Relaxed structures from a DFT study of these cases:
- (diisopropylamino)silane adsorbed on a full inhibitor layer of aniline (bound by aniline → C6H6N* + ½ H2; 2.7 per nm²) on bare W(110)
- the reaction SiH3(NiPr2) → SiH2(NiPr2)* + H* (SiH3(NiPr2) = (diisopropylamino)silane) at a full inhibitor layer of aniline (bound by aniline → C6H6N* + ½ H2; 2.7 per nm²) on bare W(110)
- the reaction [C6H5N]H* + SiH3(NiPr2) → [C6H5N]SiH3* + HNiPr2 (SiH3(NiPr2) = (diisopropylamino)silane) at a full inhibitor layer of aniline (bound by aniline → C6H6N* + ½ H2; 2.7 per nm²) on bare W(110)
- the reaction SiH3(NiPr2) → SiH3* + NiPr2* (SiH3(NiPr2) = (diisopropylamino)silane) at a full inhibitor layer of aniline (bound by aniline → C6H6N* + ½ H2; 2.7 per nm²) on bare W(110)
- (diisopropylamino)silane adsorbed on a full inhibitor layer of aniline (bound by aniline → C6H6N* + ½ H2; 2.7 per nm²), less one molecule per cell, on bare W(110)
- the reaction SiH3(NiPr2) → SiH2(NiPr2)* + H* (SiH3(NiPr2) = (diisopropylamino)silane) at a full inhibitor layer of aniline (bound by aniline → C6H6N* + ½ H2; 2.7 per nm²), less one molecule per cell, on bare W(110)

They can include metastable forms and reference structures, such as a clean host or a free molecule. Learned potentials proposed many of the starting structures, and made any amorphous part.

A slab (C30H41N5SiW84), relaxed in r2SCAN+rVV10 with the first 42 atoms held:
161
Lattice="12.9382 0 0 -5.9863 11.47 0 0 0 27.5" pbc="T T F"
W 3.862 0.273 6
W 11.586 0.819 6
W 6.373 1.365 6
W 1.159 1.912 6
W 8.883 2.458 6
W 3.669 3.004 6
W -1.545 3.55 6
W 6.179 4.096 6
W 0.965 4.643 6
W 8.69 5.189 6
W 3.476 5.735 6
W -1.738 6.281 6
W 5.986 6.827 6
W 0.772 7.374 6
W 8.497 7.92 6
W 3.283 8.466 6
W -1.931 9.012 6
W 5.793 9.558 6
W 0.579 10.104 6
W -4.635 10.651 6
W 3.09 11.197 6
W 0 0 8.235
W 7.724 0.546 8.235
W 2.51 1.092 8.235
W 10.235 1.639 8.235
W 5.021 2.185 8.235
W -0.193 2.731 8.235
W 7.531 3.277 8.235
W 2.317 3.823 8.235
W 10.042 4.37 8.235
W 4.828 4.916 8.235
W -0.386 5.462 8.235
W 7.338 6.008 8.235
W 2.124 6.554 8.235
W -3.09 7.101 8.235
W 4.635 7.647 8.235
W -0.579 8.193 8.235
W 7.145 8.739 8.235
W 1.931 9.285 8.235
W -3.283 9.832 8.235
W 4.441 10.378 8.235
W -0.772 10.924 8.235
W 11.599 0.832 10.439
W 6.185 4.071 10.448
W 0.763 7.404 10.421
W 3.271 8.457 10.442
W 0.59 10.115 10.437
W 3.878 0.294 10.454
W 6.372 1.364 10.489
W 1.158 1.916 10.527
W 8.89 2.461 10.476
W 3.664 3.013 10.522
W -1.545 3.532 10.465
W 0.973 4.642 10.487
W 8.698 5.189 10.463
W 3.467 5.74 10.496
W -1.75 6.271 10.459
W 5.991 6.82 10.47
W 8.486 7.923 10.467
W -1.938 9.02 10.453
W 5.795 9.552 10.506
W -4.635 10.645 10.492
W 3.103 11.192 10.457
W -0.372 5.512 12.544
W 10.252 1.641 12.617
W 7.285 6.036 12.606
W 2.054 6.565 12.648
W -0.625 8.18 12.59
W -3.309 9.783 12.598
W 4.396 10.401 12.588
W 2.576 1.048 12.673
W -0.08 2.733 12.724
W 7.572 3.271 12.651
W 4.922 4.841 12.713
W -3.059 7.149 12.659
W 4.556 7.674 12.685
W 1.908 9.294 12.675
W -0.759 10.895 12.653
W 7.764 0.54 12.761
W 5.077 2.139 12.833
W 10.04 4.449 12.784
W 7.058 8.684 12.772
W 6.795 11.44 12.778
W 2.325 3.918 12.862
H -1.182 4.129 13.612
H 10.089 1.393 14.419
N 2.629 5.612 14.416
N 1.191 3.116 14.502
H 7.571 3.075 14.475
N -3.047 5.995 14.482
C -0.02 9.467 14.525
C -3.848 10.983 14.544
Si 9.235 2.837 14.559
C 3.981 6.092 14.569
C -5.215 10.39 14.618
C 1.159 1.724 14.738
C 6.365 5.55 14.695
C 6.05 0.475 14.752
C 2.336 0.933 14.841
C 6.734 6.982 14.758
C 5.623 7.935 14.828
H -0.621 8.582 14.817
C 1.41 9.316 14.82
C 2.156 10.547 14.832
C -0.713 10.732 14.797
C 7.499 0.388 14.919
C -0.157 1.163 14.882
N 5.348 1.691 14.864
C 4.986 5.08 14.851
H 8.953 5.985 14.864
C 4.259 7.481 14.868
H 7.719 9.372 15.015
H -3.091 10.307 14.954
C 6.602 11.229 14.992
H -0.948 1.835 15.171
H 7.082 4.893 15.163
H -0.625 5.019 15.172
H 3.172 10.514 15.23
H 3.241 1.304 15.318
H 5.898 2.401 15.331
H 0.792 3.67 15.259
H 2.083 5.593 15.276
H 3.502 8.103 15.322
H 5.795 8.871 15.343
H 7.569 7.193 15.427
H -1.587 10.751 15.433
C -2.19 6.427 15.529
H 1.705 8.489 15.456
H 5.719 10.826 15.471
H 7.942 1.108 15.597
H 4.741 4.285 15.55
C -0.94 5.859 15.781
H -3.573 7.94 16.172
H 10.329 1.029 16.265
N 9.349 2.818 16.305
H 8.52 4.69 16.308
C -2.615 7.469 16.368
H 6.704 2.97 16.847
C -0.142 6.319 16.823
C 10.083 1.768 17.034
H -1.03 2.97 17.023
C 8.671 3.898 17.049
H 0.814 5.842 17.02
C -1.816 7.93 17.403
C 11.42 2.221 17.648
C 7.283 3.526 17.583
C -0.568 7.36 17.638
H 8.314 0.66 17.686
H 12.09 1.362 17.738
H 6.726 4.434 17.829
H -2.454 4.829 17.838
H -2.167 8.747 18.023
C 9.261 1.021 18.087
C 9.489 4.539 18.169
H 9.834 0.159 18.438
H 0.059 7.719 18.445
H 7.344 2.915 18.483
H 8.971 5.44 18.504
H 11.291 2.648 18.642
H 9.055 1.647 18.956
H 9.576 3.875 19.03

A slab (C30H41N5SiW84), relaxed in r2SCAN+rVV10 with the first 42 atoms held:
161
Lattice="12.9382 0 0 -5.9863 11.47 0 0 0 27.5" pbc="T T F"
W 3.862 0.273 6
W 11.586 0.819 6
W 6.373 1.365 6
W 1.159 1.912 6
W 8.883 2.458 6
W 3.669 3.004 6
W -1.545 3.55 6
W 6.179 4.096 6
W 0.965 4.643 6
W 8.69 5.189 6
W 3.476 5.735 6
W -1.738 6.281 6
W 5.986 6.827 6
W 0.772 7.374 6
W 8.497 7.92 6
W 3.283 8.466 6
W -1.931 9.012 6
W 5.793 9.558 6
W 0.579 10.104 6
W -4.635 10.651 6
W 3.09 11.197 6
W 0 0 8.235
W 7.724 0.546 8.235
W 2.51 1.092 8.235
W 10.235 1.639 8.235
W 5.021 2.185 8.235
W -0.193 2.731 8.235
W 7.531 3.277 8.235
W 2.317 3.823 8.235
W 10.042 4.37 8.235
W 4.828 4.916 8.235
W -0.386 5.462 8.235
W 7.338 6.008 8.235
W 2.124 6.554 8.235
W -3.09 7.101 8.235
W 4.635 7.647 8.235
W -0.579 8.193 8.235
W 7.145 8.739 8.235
W 1.931 9.285 8.235
W -3.283 9.832 8.235
W 4.441 10.378 8.235
W -0.772 10.924 8.235
W 3.871 0.272 10.446
W 0.76 7.403 10.433
W 3.287 8.452 10.444
W 0.59 10.108 10.433
W 3.114 11.171 10.419
W 11.591 0.84 10.46
W 6.351 1.363 10.464
W 1.154 1.915 10.527
W 8.889 2.463 10.48
W 3.638 3.012 10.481
W -1.55 3.553 10.452
W 6.2 4.077 10.461
W 0.964 4.647 10.495
W 8.696 5.185 10.478
W 3.461 5.743 10.485
W -1.753 6.291 10.479
W 5.996 6.819 10.461
W 8.493 7.92 10.494
W -1.934 9.022 10.487
W 5.808 9.553 10.517
W -4.628 10.652 10.506
W 7.851 0.533 12.586
W 10.259 1.714 12.603
W 4.845 4.866 12.634
W -0.387 5.516 12.556
W -0.602 8.244 12.63
W -3.284 9.8 12.644
W 4.406 10.417 12.578
W 2.629 1.066 12.7
W 5.032 2.158 12.654
W -0.176 2.768 12.685
W 7.512 3.281 12.715
W 9.99 4.367 12.672
W 7.301 5.994 12.655
W 2.07 6.567 12.658
W -3.038 7.108 12.721
W 4.62 7.631 12.71
W 7.098 8.731 12.708
W 1.923 9.245 12.673
W -0.69 10.932 12.706
W 12.788 0.008 12.824
W 2.279 3.905 12.858
N 6.293 2.158 14.364
N 2.674 5.568 14.413
N 1.001 3.133 14.464
N -2.965 5.695 14.463
C 6.632 0.759 14.553
C 4.047 5.993 14.582
C -5.107 10.388 14.629
C -3.756 11.055 14.585
C 8.048 0.479 14.747
C 1.006 1.732 14.692
C 2.467 10.539 14.676
C 2.281 1.046 14.818
C 4.999 4.923 14.817
C 6.415 5.286 14.844
C 5.806 7.709 14.81
C 0.087 9.824 14.763
C -0.369 11.21 14.848
H 9.079 5.451 14.879
C 6.835 6.658 14.867
C 4.397 7.374 14.872
C 1.513 9.467 14.851
C -0.234 1.083 15.005
H 7.871 9.361 15.003
H 3.49 10.344 15.023
H -0.792 7.149 15.064
H -2.97 10.506 15.112
C 6.664 11.143 15.064
H 6.049 2.647 15.226
H 0.596 3.685 15.216
H -0.6 9.101 15.205
H 8.66 1.193 15.292
H 11.855 1.687 15.306
H 7.087 4.567 15.306
H 2.135 5.511 15.276
H 6.052 8.636 15.311
H 4.647 4.063 15.38
C -1.963 5.401 15.419
H 7.731 6.896 15.432
H 3.701 8.019 15.395
H 4.759 0.001 15.461
H 2.996 1.457 15.527
H 1.778 8.62 15.476
H 5.82 10.645 15.518
C -0.852 6.225 15.623
H 9.982 3.617 16.084
C -2.098 4.266 16.24
H -3.391 8.138 16.193
C 0.094 5.924 16.605
H 0.916 6.613 16.774
H -2.263 9.269 16.959
C -1.16 3.972 17.214
H 8.598 5.64 17.177
C -2.992 8.477 17.154
C -0.048 4.797 17.403
H 5.96 9.505 17.47
H -4.618 9.796 17.545
H -2.444 7.643 17.599
H -1.291 3.091 17.834
H 7.011 5.388 17.912
C 8.076 5.513 18.125
H 5.311 7.245 18.109
C -4.091 8.994 18.078
H 0.68 4.57 18.172
N 7.833 7.963 18.36
Si 6.175 8.407 18.443
H 8.446 4.601 18.601
C 8.308 6.73 19.016
H -2.804 10.407 19.108
H -3.552 6.836 19.159
C -3.496 9.598 19.352
H 5.707 8.916 19.769
H -2.94 8.849 19.92
H -4.282 9.999 19.995
H 6.608 6.364 20.325
C 7.688 6.525 20.397
H 8.114 5.644 20.881
H 7.859 7.391 21.038

A slab (C30H41N5SiW84), relaxed in r2SCAN+rVV10 with the first 42 atoms held:
161
Lattice="12.9382 0 0 -5.9863 11.47 0 0 0 27.5" pbc="T T F"
W 3.862 0.273 6
W 11.586 0.819 6
W 6.373 1.365 6
W 1.159 1.912 6
W 8.883 2.458 6
W 3.669 3.004 6
W -1.545 3.55 6
W 6.179 4.096 6
W 0.965 4.643 6
W 8.69 5.189 6
W 3.476 5.735 6
W -1.738 6.281 6
W 5.986 6.827 6
W 0.772 7.374 6
W 8.497 7.92 6
W 3.283 8.466 6
W -1.931 9.012 6
W 5.793 9.558 6
W 0.579 10.104 6
W -4.635 10.651 6
W 3.09 11.197 6
W 0 0 8.235
W 7.724 0.546 8.235
W 2.51 1.092 8.235
W 10.235 1.639 8.235
W 5.021 2.185 8.235
W -0.193 2.731 8.235
W 7.531 3.277 8.235
W 2.317 3.823 8.235
W 10.042 4.37 8.235
W 4.828 4.916 8.235
W -0.386 5.462 8.235
W 7.338 6.008 8.235
W 2.124 6.554 8.235
W -3.09 7.101 8.235
W 4.635 7.647 8.235
W -0.579 8.193 8.235
W 7.145 8.739 8.235
W 1.931 9.285 8.235
W -3.283 9.832 8.235
W 4.441 10.378 8.235
W -0.772 10.924 8.235
W 3.865 0.26 10.448
W 11.597 0.834 10.442
W -1.561 3.551 10.449
W 0.76 7.391 10.447
W 3.285 8.449 10.443
W 0.587 10.102 10.434
W 3.12 11.18 10.44
W 6.355 1.357 10.464
W 1.147 1.935 10.49
W 8.874 2.474 10.474
W 3.648 3.019 10.464
W 6.206 4.079 10.465
W 0.965 4.651 10.488
W 8.69 5.207 10.477
W 3.463 5.748 10.49
W -1.758 6.279 10.478
W 5.999 6.823 10.478
W 8.486 7.926 10.506
W -1.936 9.005 10.485
W 5.794 9.546 10.502
W -4.636 10.643 10.477
W 7.837 0.522 12.607
W 2.588 1.102 12.598
W 5.026 2.135 12.642
W 4.863 4.833 12.627
W -0.395 5.501 12.597
W -0.581 8.217 12.607
W 4.415 10.385 12.587
W 12.873 0.06 12.659
W 10.281 1.661 12.659
W -0.154 2.798 12.677
W 7.48 3.242 12.711
W 10.012 4.367 12.68
W 7.348 6.027 12.689
W 2.093 6.544 12.666
W 4.642 7.623 12.743
W 1.946 9.235 12.67
W -3.331 9.838 12.727
W -0.71 10.891 12.701
W -3.034 7.104 12.824
W 7.112 8.778 12.755
W 2.28 3.853 12.854
N 6.173 2.043 14.384
N 1.186 2.717 14.425
N 2.638 5.546 14.435
C 6.536 0.647 14.546
H 10.38 1.367 14.456
H 10.071 4.628 14.52
C 1.276 1.279 14.61
C 4.025 5.92 14.596
C 6.356 5.077 14.733
C 0.104 9.695 14.677
C 2.441 10.52 14.708
C 7.944 0.422 14.768
C 2.524 0.612 14.823
Si 10.433 3.045 14.833
C 4.925 4.801 14.788
N -2.773 7.284 14.85
C 5.895 7.515 14.835
C 1.541 9.398 14.834
C -4.717 9.863 14.783
C -3.449 10.606 14.847
C -0.419 11.063 14.821
C 0.048 0.566 14.853
H -0.844 5.353 14.854
C 6.872 6.412 14.869
C 4.46 7.275 14.899
C 6.976 10.623 14.872
H 7.007 4.286 15.093
H -0.545 8.919 15.09
H 3.471 10.375 15.057
H 12.15 1.117 15.244
H 3.323 1.167 15.301
H 8.488 1.194 15.293
H 5.964 2.529 15.254
H -1.104 3.144 15.347
H 0.894 3.192 15.279
H 4.545 3.94 15.33
H 2.074 5.63 15.278
H -3.468 7.902 15.253
H 6.101 10.168 15.319
H 3.814 7.951 15.447
H 6.204 8.4 15.37
H 8.217 8.949 15.377
H 7.764 6.542 15.475
H 1.813 8.557 15.463
H -2.696 10.133 15.47
H -1.243 11.268 15.49
C -0.825 6.046 15.7
C -1.839 7.015 15.83
H 8.715 4.672 16.16
N 9.544 2.824 16.348
H 10.377 0.957 16.437
H 0.802 5.017 16.638
C 0.087 5.829 16.725
H 6.944 2.877 16.881
C 8.843 3.952 16.977
C -1.872 7.747 17.036
C 10.085 1.722 17.172
H -2.65 8.495 17.166
H -0.88 2.638 17.403
H 8.141 0.799 17.549
C 7.439 3.62 17.508
H 6.826 4.524 17.526
H -2.295 4.907 17.762
C 0.06 6.587 17.891
C 11.355 2.038 17.981
C -0.935 7.55 18.035
C 9.061 1.041 18.081
C 9.623 4.683 18.072
H 11.852 1.103 18.255
H 9.125 5.628 18.306
H 9.49 0.111 18.462
H 7.471 3.223 18.522
H 0.778 6.409 18.681
H 8.818 1.662 18.944
H 11.128 2.574 18.901
H -0.988 8.146 18.938
H 9.657 4.098 18.993

A slab (C30H41N5SiW84), relaxed in r2SCAN+rVV10 with the first 42 atoms held:
161
Lattice="12.9382 0 0 -5.9863 11.47 0 0 0 27.5" pbc="T T F"
W 3.862 0.273 6
W 11.586 0.819 6
W 6.373 1.365 6
W 1.159 1.912 6
W 8.883 2.458 6
W 3.669 3.004 6
W -1.545 3.55 6
W 6.179 4.096 6
W 0.965 4.643 6
W 8.69 5.189 6
W 3.476 5.735 6
W -1.738 6.281 6
W 5.986 6.827 6
W 0.772 7.374 6
W 8.497 7.92 6
W 3.283 8.466 6
W -1.931 9.012 6
W 5.793 9.558 6
W 0.579 10.104 6
W -4.635 10.651 6
W 3.09 11.197 6
W 0 0 8.235
W 7.724 0.546 8.235
W 2.51 1.092 8.235
W 10.235 1.639 8.235
W 5.021 2.185 8.235
W -0.193 2.731 8.235
W 7.531 3.277 8.235
W 2.317 3.823 8.235
W 10.042 4.37 8.235
W 4.828 4.916 8.235
W -0.386 5.462 8.235
W 7.338 6.008 8.235
W 2.124 6.554 8.235
W -3.09 7.101 8.235
W 4.635 7.647 8.235
W -0.579 8.193 8.235
W 7.145 8.739 8.235
W 1.931 9.285 8.235
W -3.283 9.832 8.235
W 4.441 10.378 8.235
W -0.772 10.924 8.235
W 11.607 0.829 10.429
W 6.175 4.079 10.446
W 0.768 7.403 10.421
W 3.278 8.457 10.441
W -1.932 9.021 10.445
W 0.595 10.116 10.437
W 3.884 0.294 10.453
W 6.374 1.367 10.489
W 1.156 1.921 10.532
W 8.881 2.473 10.483
W 3.658 3.01 10.513
W -1.563 3.539 10.474
W 0.967 4.643 10.486
W 8.682 5.195 10.479
W 3.463 5.741 10.493
W -1.765 6.263 10.471
W 5.977 6.823 10.456
W 8.478 7.919 10.47
W 5.797 9.555 10.501
W -4.623 10.656 10.481
W 3.107 11.186 10.458
W -0.371 5.504 12.548
W 10.278 1.614 12.574
W 2.079 6.563 12.636
W -3.036 7.18 12.65
W -0.602 8.183 12.581
W -3.292 9.796 12.594
W 4.411 10.373 12.598
W 2.602 1.048 12.684
W -0.143 2.773 12.701
W 7.614 3.262 12.656
W 4.887 4.812 12.667
W 7.251 6.064 12.683
W 4.617 7.645 12.713
W 7.082 8.756 12.68
W 1.927 9.283 12.678
W -0.736 10.892 12.655
W 12.797 0.01 12.779
W 7.774 0.546 12.781
W 5.096 2.127 12.831
W 2.273 3.907 12.878
W 10.133 4.443 12.929
H 8.303 4.761 13.561
H 10.208 1.415 14.399
N 2.553 5.605 14.42
N 1.101 3.078 14.491
H 10.395 3.765 14.547
N -2.939 6.088 14.491
C 0.03 9.446 14.526
C -3.81 10.972 14.541
Si 9.108 2.621 14.567
C 3.927 5.993 14.588
C -5.176 10.353 14.565
C 6.111 0.454 14.725
C 1.102 1.676 14.704
C 2.326 0.937 14.825
C 4.821 4.885 14.844
C 6.223 5.198 14.809
H -0.575 8.563 14.813
C 1.458 9.283 14.817
C 2.214 10.509 14.803
C -0.667 10.715 14.789
C 7.556 0.352 14.939
C -0.181 1.078 14.933
N 5.432 1.688 14.86
H 9.07 6.101 14.897
C 6.754 6.541 14.887
C 4.344 7.346 14.903
C 5.754 7.631 14.863
H 7.775 9.313 14.908
H -0.578 4.992 15.036
H -3.058 10.332 15.008
C 6.622 11.144 14.999
H 6.872 4.401 15.14
H 11.949 1.73 15.218
H 3.23 10.469 15.203
H 6.032 2.376 15.303
H 0.753 3.612 15.284
H 1.98 5.676 15.256
H 3.164 1.317 15.403
H 4.454 4.035 15.411
H 3.654 8.04 15.364
H 1.762 8.453 15.446
H 6.035 8.552 15.359
H -1.524 10.739 15.448
H 5.751 10.684 15.448
C -2.045 6.458 15.52
H 7.574 6.69 15.595
H 7.941 1.007 15.711
C -0.816 5.822 15.705
H 8.45 4.528 16.228
H 10.127 0.815 16.335
N 9.199 2.631 16.331
H -3.361 7.982 16.262
C -2.415 7.471 16.415
C 0.008 6.175 16.77
H 0.934 5.635 16.947
H 6.598 2.908 17.017
C 8.607 3.789 17.023
C 9.9 1.581 17.086
H -1.18 2.74 17.063
C -1.581 7.835 17.461
C -0.362 7.187 17.648
C 11.253 2.005 17.691
C 7.234 3.521 17.656
H -2.443 4.692 17.658
H 8.094 0.559 17.784
H 11.903 1.132 17.784
H 6.717 4.468 17.834
C 9.504 4.476 18.053
H -1.882 8.628 18.135
C 9.059 0.894 18.166
H 9.042 5.424 18.339
H 9.599 0.021 18.542
H 0.285 7.46 18.472
H 7.328 3.008 18.613
H 11.136 2.44 18.683
H 8.886 1.558 19.014
H 9.603 3.877 18.959

A slab (C30H41N5SiW84), relaxed in r2SCAN+rVV10 with the first 42 atoms held:
161
Lattice="12.9382 0 0 -5.9863 11.47 0 0 0 27.5" pbc="T T F"
W 3.862 0.273 6
W 11.586 0.819 6
W 6.373 1.365 6
W 1.159 1.912 6
W 8.883 2.458 6
W 3.669 3.004 6
W -1.545 3.55 6
W 6.179 4.096 6
W 0.965 4.643 6
W 8.69 5.189 6
W 3.476 5.735 6
W -1.738 6.281 6
W 5.986 6.827 6
W 0.772 7.374 6
W 8.497 7.92 6
W 3.283 8.466 6
W -1.931 9.012 6
W 5.793 9.558 6
W 0.579 10.104 6
W -4.635 10.651 6
W 3.09 11.197 6
W 0 0 8.235
W 7.724 0.546 8.235
W 2.51 1.092 8.235
W 10.235 1.639 8.235
W 5.021 2.185 8.235
W -0.193 2.731 8.235
W 7.531 3.277 8.235
W 2.317 3.823 8.235
W 10.042 4.37 8.235
W 4.828 4.916 8.235
W -0.386 5.462 8.235
W 7.338 6.008 8.235
W 2.124 6.554 8.235
W -3.09 7.101 8.235
W 4.635 7.647 8.235
W -0.579 8.193 8.235
W 7.145 8.739 8.235
W 1.931 9.285 8.235
W -3.283 9.832 8.235
W 4.441 10.378 8.235
W -0.772 10.924 8.235
W 0.757 7.388 10.434
W 3.288 8.443 10.442
W 0.588 10.109 10.428
W 3.13 11.185 10.412
W 3.871 0.264 10.451
W 11.591 0.839 10.455
W 6.364 1.375 10.463
W 1.158 1.916 10.48
W 8.887 2.46 10.507
W 3.651 3.019 10.459
W -1.567 3.523 10.481
W 6.2 4.09 10.453
W 0.964 4.639 10.494
W 8.682 5.202 10.466
W 3.462 5.748 10.489
W -1.754 6.284 10.468
W 5.997 6.831 10.474
W 8.49 7.932 10.499
W -1.933 9.017 10.484
W 5.794 9.544 10.501
W -4.634 10.648 10.486
W 7.906 0.55 12.565
W 2.595 1.111 12.591
W 5.042 2.15 12.625
W 4.883 4.85 12.623
W -0.388 5.495 12.626
W -0.564 8.22 12.596
W 1.958 9.245 12.624
W 4.386 10.449 12.598
W 12.833 0.041 12.675
W -0.103 2.752 12.73
W 9.998 4.347 12.663
W 7.356 6.026 12.681
W 2.068 6.539 12.663
W 4.65 7.634 12.73
W 7.087 8.778 12.737
W -3.34 9.871 12.724
W -0.677 10.909 12.688
W 7.554 3.245 12.756
W 2.325 3.859 12.832
W -3.065 7.167 12.786
H 11.008 0.43 13.588
H -2.066 5.761 13.597
W 9.892 2.022 13.898
N 6.232 2.061 14.349
C 6.602 0.664 14.447
N 2.663 5.558 14.418
N 1.348 2.805 14.472
Si -1.367 3.853 14.488
C 4.045 5.951 14.585
C 2.492 10.473 14.584
C 8.05 0.42 14.678
C 1.442 1.39 14.722
C 0.128 9.725 14.673
C 0.183 0.704 14.846
C 4.949 4.835 14.792
C 6.372 5.126 14.766
N -2.982 7.426 14.839
C 5.893 7.574 14.804
C 1.555 9.384 14.783
C -4.651 9.992 14.834
C -0.341 11.103 14.812
C 2.64 0.688 14.893
C 6.872 6.466 14.866
C 4.457 7.315 14.884
C -3.374 10.687 14.874
C 7.061 10.765 14.91
H 3.511 10.29 14.958
H 7.035 4.354 15.141
H -0.389 6.68 15.091
H -3.899 7.754 15.096
H -0.54 8.984 15.117
H 3.527 1.224 15.202
H -0.639 1.293 15.206
H 5.957 2.497 15.229
H 1.083 3.327 15.309
H 4.568 3.975 15.336
H 2.119 5.513 15.279
H 6.194 8.472 15.33
H 3.805 7.979 15.442
H 1.824 8.554 15.428
H -4.68 9.079 15.417
H -2.6 10.162 15.423
H 6.189 10.322 15.373
H 8.453 1.043 15.464
H 7.738 6.588 15.508
H -1.143 11.341 15.496
H -0.848 4.111 15.858
H 10.634 0.328 16.004
N 9.994 2.272 15.971
H 9.377 4.227 15.98
C -0.904 6.886 16.03
C -2.255 7.281 15.997
H 7.395 2.631 16.457
C 9.417 3.415 16.717
C 10.41 1.088 16.763
H -0.568 2.031 17.117
C 7.972 3.184 17.194
H 0.834 6.5 17.211
C -0.21 6.8 17.226
C -2.859 7.583 17.24
H 8.412 0.255 17.257
H -3.901 7.893 17.255
H 7.487 4.15 17.359
H 12.256 0.348 17.635
C 11.712 1.293 17.572
C 9.381 0.45 17.714
H -1.677 4.119 17.689
C 10.216 3.923 17.92
H 3.8 10.961 18.05
H 7.933 2.634 18.134
H 9.773 4.867 18.243
C -0.818 7.111 18.438
C -2.154 7.506 18.428
H 9.231 1.063 18.602
H 11.495 1.622 18.587
H 10.162 3.232 18.762
H -0.265 7.054 19.366
H -2.653 7.755 19.358

A slab (C30H41N5SiW84), relaxed in r2SCAN+rVV10 with the first 42 atoms held:
161
Lattice="12.9382 0 0 -5.9863 11.47 0 0 0 27.5" pbc="T T F"
W 3.862 0.273 6
W 11.586 0.819 6
W 6.373 1.365 6
W 1.159 1.912 6
W 8.883 2.458 6
W 3.669 3.004 6
W -1.545 3.55 6
W 6.179 4.096 6
W 0.965 4.643 6
W 8.69 5.189 6
W 3.476 5.735 6
W -1.738 6.281 6
W 5.986 6.827 6
W 0.772 7.374 6
W 8.497 7.92 6
W 3.283 8.466 6
W -1.931 9.012 6
W 5.793 9.558 6
W 0.579 10.104 6
W -4.635 10.651 6
W 3.09 11.197 6
W 0 0 8.235
W 7.724 0.546 8.235
W 2.51 1.092 8.235
W 10.235 1.639 8.235
W 5.021 2.185 8.235
W -0.193 2.731 8.235
W 7.531 3.277 8.235
W 2.317 3.823 8.235
W 10.042 4.37 8.235
W 4.828 4.916 8.235
W -0.386 5.462 8.235
W 7.338 6.008 8.235
W 2.124 6.554 8.235
W -3.09 7.101 8.235
W 4.635 7.647 8.235
W -0.579 8.193 8.235
W 7.145 8.739 8.235
W 1.931 9.285 8.235
W -3.283 9.832 8.235
W 4.441 10.378 8.235
W -0.772 10.924 8.235
W 3.874 0.276 10.438
W 3.287 8.449 10.443
W 0.587 10.102 10.427
W 3.116 11.165 10.417
W 11.59 0.834 10.453
W 6.356 1.364 10.46
W 1.157 1.921 10.522
W 8.892 2.461 10.478
W 3.645 3.011 10.481
W -1.528 3.577 10.468
W 6.205 4.082 10.468
W 0.966 4.647 10.512
W 8.687 5.199 10.457
W 3.459 5.742 10.485
W -1.748 6.273 10.477
W 5.996 6.819 10.464
W 0.742 7.375 10.462
W 8.476 7.928 10.471
W -1.932 9.021 10.482
W 5.807 9.551 10.516
W -4.623 10.662 10.502
W 7.849 0.523 12.569
W 10.258 1.667 12.603
W -0.18 2.753 12.639
W 4.86 4.863 12.635
W -0.585 8.249 12.612
W -3.276 9.857 12.634
W 4.409 10.408 12.587
W 2.635 1.08 12.706
W 5.033 2.156 12.657
W 7.504 3.265 12.711
W 9.993 4.328 12.662
W 7.338 5.993 12.701
W 2.081 6.565 12.657
W -3.107 7.155 12.665
W 4.644 7.62 12.719
W 7.093 8.742 12.685
W 1.937 9.235 12.666
W -0.685 10.938 12.705
W 12.804 0.006 12.821
W 2.286 3.905 12.847
W -0.42 5.546 12.819
N 6.311 2.139 14.357
N 0.961 3.119 14.428
H 9.987 4 14.448
N 2.714 5.576 14.39
C 6.66 0.739 14.54
H -2.898 7.421 14.466
C 4.083 5.989 14.579
C -5.084 10.388 14.631
C 2.506 10.53 14.639
C -3.738 11.067 14.594
C 8.083 0.472 14.716
C 0.983 1.725 14.667
Si -2.5 5.714 14.694
C 0.136 9.797 14.712
C 2.273 1.065 14.817
C 5.021 4.905 14.824
C 5.858 7.676 14.834
C 1.563 9.454 14.835
C -0.337 11.179 14.835
C 6.433 5.254 14.904
N -0.762 5.7 14.935
C 6.863 6.608 14.928
C 4.443 7.363 14.882
C -0.248 1.062 14.988
H 7.904 9.352 14.975
H 3.536 10.354 14.984
H 0.413 3.676 15.08
H -0.534 9.04 15.124
H -2.954 10.538 15.145
C 6.678 11.123 15.07
H 6.096 2.631 15.225
H 2.153 5.598 15.24
H 8.711 1.153 15.282
H 11.818 1.648 15.264
H 7.115 4.523 15.327
H 6.113 8.606 15.328
H 4.64 4.042 15.363
H 7.79 6.832 15.443
H 3.747 8.012 15.401
H 2.965 1.488 15.54
H 1.816 8.614 15.475
H 5.83 10.615 15.51
H -1.179 11.421 15.478
H 9.784 5.695 16.042
C -0.234 6.162 16.142
H 8.516 2.997 16.25
H -1.637 7.785 16.312
H 1.203 4.573 16.481
C 0.809 5.516 16.839
C -0.785 7.298 16.774
H 11.222 1.04 17.231
H 10.73 3.133 17.241
H 3.873 10.631 17.216
H 7.637 0.269 17.281
N 10.218 1.167 17.289
C 8.622 3.088 17.333
H 8.555 4.148 17.588
C 9.976 2.539 17.777
H 7.789 2.574 17.812
C 3.697 11.431 17.949
C 1.323 6.029 18.025
C -0.268 7.808 17.953
C 2.194 11.467 18.186
H -0.714 8.698 18.385
H 2.13 5.499 18.52
H 1.86 10.473 18.492
C 0.809 7.192 18.582
H 7.914 0.695 18.983
H 5.518 11.011 19.066
C 4.437 11.008 19.224
C 10.201 2.787 19.271
H 10.179 3.861 19.472
H 1.216 7.591 19.503
H 4.145 9.992 19.502
H 11.17 2.403 19.597
H 9.423 2.319 19.878
H 10.201 0.193 20.066
